First-principles data

Task: estimate the r2SCAN molecular dynamics result for one impact of a neutral 25 eV Ar atom on Si(111), with one H on each top Si atom, after 5.2 exchanges per nm² of H for Br (incident along the normal, on a line that passes 0.73 Å from Br 2.2 Å above the top and 0.72 Å from Si at the top, slab at 0 K, depths below the host's highest atom, negative above it) (remark: one trajectory, not a mean).
Answer: instantaneous separation r between the projectile and its nearest neighbour at 39.4 fs 2.53 Å, instantaneous separation r between the projectile and its nearest neighbour at 49.8 fs 2.20 Å, instantaneous separation r between the projectile and its nearest neighbour at 62.9 fs 2.29 Å, instantaneous separation r between the projectile and its nearest neighbour at 76.1 fs 2.92 Å, instantaneous separation r between the projectile and its nearest neighbour at 87.1 fs 3.54 Å and instantaneous separation r between the projectile and its nearest neighbour at 98.1 fs 4.16 Å

Task: estimate the r2SCAN molecular dynamics result for one impact of a neutral 5 eV H atom on restructured model of amorphous Si3N4 containing NH2 and NH (perpendicular incidence, aimed 0.1 Å off the highest Si atom, path 0.60 Å from H (0.7 Å above the top) and 0.66 Å from N (at the top), substrate at 0 K, depths from the host's highest atom, positive downward, negative above) (remark: one trajectory, not a mean; a learned potential made the glass).
Answer: instantaneous separation r between the projectile and its nearest neighbour at 12 fs 1.14 Å, instantaneous separation r between the projectile and its nearest neighbour at 15.6 fs 1.15 Å, instantaneous separation r between the projectile and its nearest neighbour at 67.9 fs 1.27 Å, instantaneous separation r between the projectile and its nearest neighbour at 123.2 fs 0.98 Å, instantaneous separation r between the projectile and its nearest neighbour at 165.7 fs 1.05 Å and instantaneous separation r between the projectile and its nearest neighbour at 230 fs 1.11 Å

Q: What does r2SCAN molecular dynamics give for one impact of a neutral 50 eV Ar atom on non-crystalline SiO2 with F, in reconstructed form (normal incidence at 0 K, aimed 0.1 Å off the highest Si, the path missing an F 0.8 Å above the top by 0.89 Å and an Si 0.4 Å below the top by 0.10 Å, z measured downward from the host's highest atom, negative above it) (remark: one trajectory, not a mean; a learned potential made the glass)?
A: The instantaneous separation r between the projectile and its nearest neighbour at 0.8 fs is 3.25 Å, the instantaneous separation r between the projectile and its nearest neighbour at 5 fs is 2.63 Å, the instantaneous separation r between the projectile and its nearest neighbour at 9.2 fs is 2.04 Å, the instantaneous separation r between the projectile and its nearest neighbour at 13.6 fs is 1.57 Å, the instantaneous separation r between the projectile and its nearest neighbour at 18.7 fs is 1.63 Å and the instantaneous separation r between the projectile and its nearest neighbour at 24.7 fs is 1.54 Å.

Q: What does r2SCAN molecular dynamics give for one impact of a neutral 15 eV Ar atom on non-crystalline Al2O3 with F, in reconstructed form (incident at 90° to the surface plane, undeflected path 1.32 Å from F and 1.45 Å from Al, respectively 0.7 Å above and 0.5 Å below the highest host atom, depth positive below that atom, target temperature 0 K) (remark: one trajectory, not a mean; a learned potential made the glass)?
A: The instantaneous separation r between the projectile and its nearest neighbour at 1.3 fs is 3.24 Å, the instantaneous separation r between the projectile and its nearest neighbour at 8.9 fs is 2.66 Å, the instantaneous separation r between the projectile and its nearest neighbour at 16.7 fs is 2.15 Å, the instantaneous separation r between the projectile and its nearest neighbour at 24.9 fs is 1.90 Å, the instantaneous separation r between the projectile and its nearest neighbour at 34.3 fs is 2.25 Å and the instantaneous separation r between the projectile and its nearest neighbour at 44.7 fs is 2.01 Å.

Q: What does r2SCAN molecular dynamics give for one impact of a neutral 50 eV Ar atom on bare Si0.5Ge0.5(100), with buckled dimers (p(2×2)) (incident along the normal, aimed at a point 0.1 Å from the middle of the widest gap between the top atoms, on a line that passes 0.51 Å from Ge 2.9 Å below the top and 1.52 Å from Ge 4.3 Å below the top, slab at 0 K, depths below the host's highest atom, negative above it) (remark: one trajectory, not a mean)?
A: The instantaneous separation r between the projectile and its nearest neighbour at 0.8 fs is 3.89 Å, the instantaneous separation r between the projectile and its nearest neighbour at 5 fs is 3.56 Å, the instantaneous separation r between the projectile and its nearest neighbour at 9.2 fs is 3.04 Å, the instantaneous separation r between the projectile and its nearest neighbour at 13.4 fs is 2.60 Å, the instantaneous separation r between the projectile and its nearest neighbour at 17.7 fs is 2.25 Å and the instantaneous separation r between the projectile and its nearest neighbour at 22.2 fs is 1.88 Å.

Task: estimate the r2SCAN molecular dynamics result for one impact of a neutral 50 eV Xe atom on surface-fluorinated monoclinic HfO2(-111) (F areal density 18.3 nm⁻²) (incident at 90° to the surface plane, undeflected path 1.14 Å from F and 1.30 Å from Hf, respectively 1.0 Å above and 0.5 Å below the highest host atom, depth positive below that atom, target temperature 0 K) (remark: one trajectory, not a mean).
Answer: instantaneous separation r between the projectile and its nearest neighbour at 49.6 fs 1.97 Å, instantaneous separation r between the projectile and its nearest neighbour at 53.7 fs 2.02 Å, instantaneous separation r between the projectile and its nearest neighbour at 113.8 fs 2.44 Å, instantaneous separation r between the projectile and its nearest neighbour at 221.5 fs 2.89 Å, instantaneous separation r between the projectile and its nearest neighbour at 310.7 fs 3.55 Å and instantaneous separation r between the projectile and its nearest neighbour at 370.5 fs 3.72 Å

Task: estimate the r2SCAN molecular dynamics result for one impact of a neutral 50 eV Ar atom on Cl-terminated Ge(100)-(2×1) (one Cl per dimer atom) (θi = 0°, aim point 0.1 Å off the centre of the largest gap between the top atoms, impact parameters 0.09 Å to Ge (2.6 Å below the top) and 1.91 Å to Ge (4.0 Å below the top), T = 0 K, depth zero at the host's topmost atom and positive inward) (remark: one trajectory, not a mean).
Answer: instantaneous separation r between the projectile and its nearest neighbour at 0.8 fs 3.70 Å, instantaneous separation r between the projectile and its nearest neighbour at 5 fs 3.30 Å, instantaneous separation r between the projectile and its nearest neighbour at 9.2 fs 2.99 Å, instantaneous separation r between the projectile and its nearest neighbour at 13.4 fs 2.81 Å, instantaneous separation r between the projectile and its nearest neighbour at 17.6 fs 2.77 Å and instantaneous separation r between the projectile and its nearest neighbour at 21.9 fs 2.89 Å

Q: What does r2SCAN molecular dynamics give for one impact of a neutral 50 eV Ar atom on bare W(110) slab (approach at 55° from perpendicular, extrapolated incoming path passing two first-layer W atoms at 1.28 and 1.59 Å, target temperature 0 K, depth increasing inward from the highest host atom) (remark: one trajectory, not a mean)?
A: The instantaneous separation r between the projectile and its nearest neighbour at 0.8 fs is 4.31 Å, the instantaneous separation r between the projectile and its nearest neighbour at 5 fs is 3.87 Å, the instantaneous separation r between the projectile and its nearest neighbour at 9.2 fs is 3.50 Å, the instantaneous separation r between the projectile and its nearest neighbour at 13.4 fs is 3.21 Å, the instantaneous separation r between the projectile and its nearest neighbour at 17.6 fs is 3.04 Å and the instantaneous separation r between the projectile and its nearest neighbour at 21.8 fs is 2.73 Å.

Q: What does r2SCAN molecular dynamics give for one impact of a neutral 25 eV Xe atom on bare TiN(100) surface (normal incidence, aimed 0.1 Å from the highest Ti atom, along a line passing 0.10 Å from Ti 0.2 Å below the top and 0.10 Å from N 2.2 Å below the top, slab at 0 K, depths measured down from the host's highest atom, negative above it) (remark: one trajectory, not a mean)?
A: The instantaneous separation r between the projectile and its nearest neighbour at 61.8 fs is 2.16 Å, the instantaneous separation r between the projectile and its nearest neighbour at 102.6 fs is 2.32 Å, the instantaneous separation r between the projectile and its nearest neighbour at 157.2 fs is 2.75 Å, the instantaneous separation r between the projectile and its nearest neighbour at 177 fs is 2.83 Å, the instantaneous separation r between the projectile and its nearest neighbour at 196.6 fs is 3.19 Å and the instantaneous separation r between the projectile and its nearest neighbour at 234.9 fs is 4.47 Å.